DFT results

With PBE+D3(BJ), we obtain for YLaTe6 [Amm2] (-1% (001) biaxial strain) a volume of 29.6 Å³/atom.
Calculations on 2H-PbI2 (-2.4% (0001) biaxial strain) with PBEsol+D3(BJ) yield a mean electron mass of 0.26 m_e.